Simulation summary

According to PBEsol, monoclinic La3BiO3 (space group C2/m, monoclinic) has a volume of 21.8 Å³ per atom.

According to SevenNet-0 (machine-learned potential), trigonal MgCdCuZn3O6 (space group P3, trigonal) has a formation energy of -1.39 eV per atom.

At the HSE06 level, triclinic LaMo11Ir4 (space group P1, triclinic) (far configuration) (remark: doubtful: the cells may differ in a second way, such as a distortion that only some of them made, so their differences needn't come from the stated change) shows a density of states within about 0.4 eV of the Fermi level of 0.746 states/eV per atom.

According to HSE06, the hexagonal SrPdP(11-20) surface (space group P6_3/mmc, hexagonal) (10.2 Å slab) has a density of states within about 0.2 eV of the Fermi level of 0.543 states/eV per atom.

According to SCAN+rVV10, monoclinic ordered Sn1.25Ge0.75Te (space group Cm, monoclinic) has a density of states within about 0.4 eV of the Fermi level of 0.193 states/eV per atom.

At the TM level, the (010) surface of CaLaCuTe3 (space group P21/m) (8.6 Å film) shows an ionization potential of 4.64 eV.

At the HSE06 level, V_Ni^× (site 4 of 4) in monoclinic Ir3PtNi4Si8 (space group Pm, monoclinic) (32-atom supercell, elemental reference states) (remark: doubtful: it includes the strain energy of another functional's geometry) shows a formation energy of 2.25 eV.

According to AM05, the (110) surface of TiAuAl (space group I4mm) (10.4 Å film) has a work function of 4.05 eV.

At the r²SCAN level, the tetragonal CrIr4(001) surface (space group I4/m, tetragonal) (9.4 Å slab) shows a work function of 5.26 eV.

According to r2SCAN+D3(BJ)-ATM, the orthorhombic Ga3NPSb(100) surface (space group Imm2, orthorhombic) (7.3 Å slab) has a calculated band gap of 0.00 eV.

According to LDA, V_Pd^× (next to 8 Pd and 4 Ta) in tetragonal TaPd6Bi (space group P4/mmm, tetragonal) (32-atom supercell, elemental reference states) (remark: doubtful: it includes the strain energy of another functional's geometry) has a formation energy of 2.32 eV.

At the LDA level, Pb_Bi (site 1 of 2) in trigonal SiBi4Te7 (space group P-3m1, trigonal) (site fraction 1/16) shows a substitution energy of -0.12 eV.